{"compound": "scheelite-type potassium tetraoxotechnetate(VII)", "method": "DFT-r2SCAN", "average electron effective mass [m_0]": 3.50}
{"compound": "LiTlRuCl6", "space_group": "No. 149", "method": "r²SCAN+rVV10", "theoretical smallest valence-to-conduction band separation at the same k-point [eV]": 0.49, "theoretical band-gap energy (incl. SOC) [eV]": 0.38}
{"compound": "RhBi3Te", "space_group": "No. 11", "method": "r²SCAN+rVV10", "ħω_p (intraband, unscreened) [eV]": 2.93, "minimum unscreened plasma energy over polarizations [eV]": 2.10, "lowest plasmon excitation energy [eV]": 16.47, "solar absorptance of an opaque sample [%]": 46, "luminous transmittance of a 10 nm thick film [%]": 19, "hyperbolic window width [eV]": 0.00}
{"compound": "Rh6InGa5", "space_group": "No. 65", "method": "DFT-r2SCAN", "optical dielectric constant (real part, 633 nm)": 5.2, "absorptive part ε2 of the complex permittivity for 633 nm light": 14}
{"compound": "C13H12AgN3O3", "space_group": "No. 2", "method": "r²SCAN+rVV10 shifted to the HSE06 gap", "E_onset (direct absorption, α = 1/μm) [eV]": 3.28, "theoretical absorption onset relative to the band gap [eV]": 0.07, "E_onset (direct absorption, α = 10/μm) [eV]": 4.36, "optical absorption coefficient for vertical transitions at a wavelength of 589 nm [per μm]": 0.00, "limiting efficiency of a 0.5-micrometre-thick solar cell based on the direct absorption spectrum [%]": 1.9}
{"compound": "Sc2Ni6P5", "space_group": "I4/mmm", "method": "DFT-r2SCAN", "average QTAIM charge of Sc [e]": 1.62, "average QTAIM charge of Ni [e]": 0.03, "average QTAIM charge of P [e]": -0.68}
{"compound": "LiZrNiGa", "space_group": "No. 216", "method": "DFT-r2SCAN", "volume per atom [Å3/atom]": 14}
{"compound": "Fr3Sn2Br7", "space_group": "No. 139", "method": "r²SCAN+rVV10", "volume per atom [Å3/atom]": 41}
{"compound": "V2CoRh", "space_group": "No. 123", "method": "DFT-r2SCAN", "E_form [eV/atom]": -0.2}
{"compound": "Cd2Fe2O7", "space_group": "No. 227", "method": "r²SCAN+U", "Bader volume averaged over Cd sites [Å3]": 13.4, "Bader volume averaged over Fe sites [Å3]": 6.4, "Bader volume averaged over O sites [Å3]": 11.4}
{"compound": "La6GeAs2Se3", "space_group": "No. 12", "method": "r²SCAN+rVV10", "lightness in the CIE L*a*b* color space": 58, "CIE 1976 a* coordinate": -3, "b* value": -6, "chroma C*": 7}
{"compound": "TaNi14Zn", "space_group": "No. 123", "method": "DFT-r2SCAN", "worst-axis resistivity scaling figure of merit ρ0 × λ [×10⁻¹⁶ Ω m²]": 17.1, "degree of transport spin polarisation [%]": 42}